{"formula": "intermetallic ScHfCo2", "sg": "P4/mmm", "xc": "r²SCAN", "color coordinate L*": 73, "color coordinate a*": -2, "b* value": -4, "metric chroma C*_ab": 5}
{"formula": "intermetallic BaPt3Ga5", "sg": "Cmcm", "xc": "r²SCAN", "color coordinate L*": 78, "color coordinate a*": 7, "b* value": 9, "metric chroma C*_ab": 11}
{"formula": "Mg3Ni2Al", "sg": "Fd-3m", "xc": "r²SCAN", "color coordinate L*": 86, "color coordinate a*": -4, "b* value": 9, "metric chroma C*_ab": 9}
{"formula": "tantalum niobium carbide (TaNb2C2)", "sg": "Immm", "xc": "r²SCAN", "color coordinate L*": 77, "color coordinate a*": 1, "b* value": 2, "metric chroma C*_ab": 2}
{"formula": "intermetallic CuAu8In2", "sg": "C2/m", "xc": "r²SCAN", "color coordinate L*": 86, "color coordinate a*": 4, "b* value": 7, "metric chroma C*_ab": 8}
{"formula": "La4Co3Al16", "sg": "P4/mmm", "xc": "r²SCAN", "color coordinate L*": 80, "color coordinate a*": -1, "b* value": 0.00, "metric chroma C*_ab": 1}
{"formula": "Sr2Cu2In", "sg": "C2/c", "xc": "r²SCAN", "color coordinate L*": 84, "color coordinate a*": -3, "b* value": 9, "metric chroma C*_ab": 10}
{"formula": "intermetallic Ag6Al", "sg": "R-3", "xc": "r²SCAN", "color coordinate L*": 93, "color coordinate a*": -2, "b* value": 21, "metric chroma C*_ab": 21}
{"formula": "platinum gold silicide (Pt4Au2Si7)", "sg": "C2/m", "xc": "r²SCAN", "color coordinate L*": 76, "color coordinate a*": 2, "b* value": 1, "metric chroma C*_ab": 2}
{"formula": "Pt2Al", "sg": "Pmma", "xc": "r²SCAN", "color coordinate L*": 83, "color coordinate a*": 1, "b* value": 4, "metric chroma C*_ab": 4}
{"formula": "Y6PSe5", "sg": "C2/m", "xc": "r²SCAN", "color coordinate L*": 66, "color coordinate a*": 16, "b* value": 45, "metric chroma C*_ab": 48}
{"formula": "nickel hafnium silicide (Ni2HfSi)", "sg": "P6_3/mmc", "xc": "r²SCAN", "color coordinate L*": 71, "color coordinate a*": -5, "b* value": 0.00, "metric chroma C*_ab": 5}